Computed values

compound & symmetry & case & theory & remark & result \\
\hline
cubic Co$_3$Sn$_7$ & Im-3m & neutral vacant tin site ($\mathrm{Va_{Sn}}$) (7-fold site), 40-atom cell, Co-rich & SCAN+rVV10 & doubtful: it includes the strain energy of another functional's geometry & formation energy 0.10 eV \\
Ti4SnBiN2 & P-6m2 & neutral Ti vacancy (site 1 of 2), 32-atom cell & DFT (PBEsol) & - & D(E) averaged from about 0.4 eV below to about 0.4 eV above E$_F$ 0.618 states/eV per atom \\
tetragonal FeNi$_2$InC & P4/mmm & neutral vacant indium site ($\mathrm{Va_{In}}$), 30-atom cell & DFT (PBEsol) & not the ground state; doubtful & D(E) averaged from about 0.4 eV below to about 0.4 eV above E$_F$ 0.724 states/eV per atom \\
trigonal Mg$_3$Y$_2$Au$_4$ & P-3m1 & (0001) facet, 9.5 Å film & MS0 & - & D(E) averaged from about 0.2 eV below to about 0.2 eV above E$_F$ 0.530 states/eV per atom \\
cubic NbMnRuIr & F-43m & - & DFT (r2SCAN) & - & magnetization M 1.23 μB per atom \\
In5Ga2AlN8 & P3m1 & neutral Ga vacancy (site 2 of 2), 48-atom cell, from the pure elements & DFT (r2SCAN) & - & formation energy 6.68 eV \\
cubic Ge$_7$C & P-43m & - & GFN1-xTB (tight binding) & - & D(E) averaged from about 0.4 eV below to about 0.4 eV above E$_F$ 0.124 states/eV per atom \\
SnTeS4 & Pmn21 & sheet, 2 layers & DFT (LDA) & - & average electron effective mass 0.45 m₀ \\
hexagonal Y$_3$IrNi$_2$Al$_3$ & P-62m & (10-10) facet, 6.0 Å film & hybrid DFT (HSE06) & - & D(E) averaged from about 0.2 eV below to about 0.2 eV above E$_F$ 0.535 states/eV per atom \\
orthorhombic Ca$_5$Si$_2$Bi & Fmmm & neutral vacant bismuth site ($\mathrm{Va_{Bi}}$), 32-atom cell, from the pure elements & DFT (r2SCAN) & - & formation energy 3.50 eV \\
Ba3BiO & R-3m & - & r2SCAN+D4 & - & D(E) averaged from about 0.4 eV below to about 0.4 eV above E$_F$ 0.513 states/eV per atom \\
trigonal BaCuO$_6$I & P312 & - & optB88-vdW & - & maximum site-projected spin moment 0.865 μB \\
BaSi2 & P4332 & Zr substituting for Ba, 1 in 8 & PET-OMat-S+D3(BJ) (machine-learned potential) & - & substitution energy E$_{sub}$ 1.50 eV \\
MgTi2Ni3 & P4/mmm & - & MACE-MPA-0 (machine-learned potential) & - & volume per atom 14.1 Å^3/atom \\
RhBi2 & P-1 & (010) surface, 12.8 Å film & PET-OMat-S (machine-learned potential) & - & surface energy γ 0.55 J/m2 \\
cubic ZrNbCo$_4$ & F-43m & - & mBEEF & doubtful: it includes the strain energy of another functional's geometry & enthalpy of formation -0.17 eV atom⁻¹ \\
orthorhombic Mg$_8$Pd$_2$Sn$_3$ & Cmmm & - & TM & - & D(E) averaged from about 0.4 eV below to about 0.4 eV above E$_F$ 0.328 states/eV per atom \\
cubic Ta$_3$Al$_2$C & P4$_1$32 & molybdenum dopant on a tantalum site ($\mathrm{Mo_{Ta}}$), 1 in 12 & hybrid DFT (HSE06) & doubtful & substitution energy E$_{sub}$ 0.77 eV \\
monoclinic Ga$_2$B$_5$N$_6$As & Cm & cadmium dopant on a gallium site ($\mathrm{Cd_{Ga}}$) (3-fold site), 1 in 6 & hybrid DFT (HSE06) & - & computed widest gap in the density of states around E$_F$ 0.508 eV \\
monoclinic CaY$_5$Se$_6$ & C2/m & - & PET-OMat-S (machine-learned potential) & - & B$_0$ 70 GPa \\
orthorhombic K$_4$Re$_2$OCl$_{10}$ & Fmmm & technetium dopant on a rhenium site ($\mathrm{Tc_{Re}}$), 1 in 4 & DFT (PBEsol) & not the ground state; doubtful: the cells may be in different spin or electronic states, so their differences needn't come from the stated change & total spin moment m$_s$ of the cell 2 μB; maximum site-projected spin moment 1.098 μB \\
orthorhombic In$_6$AlSb$_7$ & Imm2 & neutral vacant antimony site ($\mathrm{Va_{Sb}}$) (site 1 of 4), 28-atom cell, from the pure elements & DFT (r2SCAN) & - & formation energy 2.58 eV \\
cubic MnRuCoSn & F-43m & neutral antisite cobalt on the ruthenium sublattice ($\mathrm{Co_{Ru}}$), 32-atom cell, from the pure elements & PET-OMat-S (machine-learned potential) & - & formation energy -0.17 eV \\
NaReO4 & I41/a & (001) surface, 11.5 Å film & DFT (LDA) & doubtful: it includes the strain energy of another functional's geometry & surface energy γ 0.34 J/m2 \\